Calculated properties

Within HSE, ZrSn₃Se₇S [Cm] (remark: doubtful: it includes the strain energy of another functional's geometry) is found to have an energy of mixing from ZrSn3Se8 and ZrSn3S8 in the P-3m1 structure of -3.868 meV/atom.

Within PBE+D3(BJ), ZrSn₃Se₃S₅ [P1] is found to have an energy of mixing from ZrSn3Se8 and ZrSn3S8 in the P-3m1 structure of 7.835 meV/atom.